Computed values

Calculations on AuFe4Pd5 (No. 123) with r²SCAN yield a logarithmic volume derivative of the magnetic moment of 0.27 and a K of 174 GPa.